Task: estimate the r²SCAN result for Al-site K (KAl) in monoclinic YAl$_3$N$_4$ (space group Cm, #8) (atomically ordered alloy, substitution at the 2a Wyckoff site, 4 neighbouring N atoms, average site–N distance 1.95 Å) (remark: this charge state isn't settled).
Answer: nearest-neighbour K–N distance, charge state -2 2.47 Å and distance of the K atom from the lattice site, charge -2 0.09 Å